Calculated properties

rev-vdW-DF2 run on adsorbed W(C2H4)Cl4 on W(110) (remark: this method missed its lab check; some starts fell apart, so it may be short-lived) finished: ΔE_f [W(s), CH4(g), HCl(g), H2(g) reference] = -4.36 eV